Computed values

(112̄0) SnSi₂CGe₂ surface (space group P3m1, #156), 7.6-Å-thick slab by DFT-PBEsol -> work function Φ 4.62 eV